Calculated properties

1. NaGeP (space group P3m1), neutral Ge vacancy, 72-atom cell, from the pure elements: AM05 (remark: doubtful: it includes the strain energy of another functional's geometry) defect formation energy 2.48 eV
2. ordered LaP0.25Sb0.5As0.25 (space group No. 65): DFT-LDA density of states within about 0.4 eV of the Fermi level 0.183 states/eV per atom
3. Cd1 Se5 Sn4 (space group No. 87): TM (remark: doubtful: it includes the strain energy of another functional's geometry) energy of formation -0.45 eV/atom
4. Mo1 O4 Zr1 (space group No. 141), (110) surface plane, 5.3 Å slab: GGA-PBEsol largest spin moment on one atom 1.344 μB
5. ordered Cs0.5Rb0.5InBr2 (space group No. 5): r²SCAN energy of formation -1.46 eV/atom
6. Al1 Si2 Ta5 (space group No. 140), neutral point defect Ta_Al, 32-site supercell: MS-PBEl density of states within about 0.4 eV of the Fermi level 0.381 states/eV per atom
7. ordered Ga0.75Al0.25P0.75As0.25 (space group No. 25), point defect In_Ga (site 3 of 3), 1 of 12 replaced: DD-RSH-CAM calculated widest gap near the Fermi level 2.060 eV, calculated gap between filled and empty levels 2.060 eV
8. Sr3Cu2Ge3 (space group Cmcm): optB88-vdW density of states within about 0.4 eV of the Fermi level 0.525 states/eV per atom
9. Ca2 Ge3 Mg1 Pt4 (space group No. 21), neutral point defect V_Pt (site 2 of 3), 30-site supercell: GGA-PBEsol density of states within about 0.4 eV of the Fermi level 0.470 states/eV per atom
10. Ga1 Pd6 Zr1 (space group No. 123), point defect In_Pd (next to 2 Ga, 8 Pd and 2 Zr), 1 of 24 replaced: BEEF-vdW density of states within about 0.4 eV of the Fermi level 0.205 states/eV per atom
11. Sc3 Te4 (space group No. 12), (001) surface plane, 18.8 Å slab: vdW-DF2 (remark: doubtful: it includes the strain energy of another functional's geometry) surface energy 0.93 J/m2
12. B2 Fe6 Si1 (space group No. 71): optB88-vdW density of states within about 0.4 eV of the Fermi level 1.065 states/eV per atom, spin polarisation near the Fermi level -11.23 %, largest spin moment on one atom 1.563 μB